Simulation summary

AlN, Os-for-Al substitution, charge 0, spin 1/2, about Cs symmetry, nucleus: Al with 4 N at 1.85 to 1.89 Å, 3.26 Å from the atom with the most spin, mean of 2 alike by DD-PBE0 on HSE06 geometries (remark: the isotropic part lacks core polarization) -> ²⁷Al Fermi contact coupling A_iso 31.8 MHz, ²⁷Al dipolar hyperfine coupling b (A_∥ = a_iso + 2b) 2.16 MHz
α-Al2O3, Ni interstitial, charge +1, spin 1/2, about Ci symmetry, nucleus: Al with 6 O at 1.83 to 1.99 Å, 3.7 Å from the atom with the most spin, mean of 2 alike by PBEsol on HSE06 geometries (remark: the isotropic part lacks core polarization) -> ²⁷Al Fermi contact coupling A_iso -2.06 MHz, ²⁷Al dipolar hyperfine coupling b (A_∥ = a_iso + 2b) 0.33 MHz